DFT results

Crystal & Symmetry & Case & Method & Electron affinity [eV] \\
\hline
MoMg$_{3}$N$_{4}$(001) surface & C2/m, #12 & 12.1 Å thick & TASK & 1.19 \\